crystal; method; remark; transition-state electronic energy relative to the separated reactants (triplet path) [kJ/mol]
homogeneous gas reaction in which MoCl4 oxidatively adds H2 to afford MoH2Cl4; ωB97M-V on a saddle from the learned potential OrbMol-v2; "not checked against measurements; DFT didn't confirm this saddle"; 264.5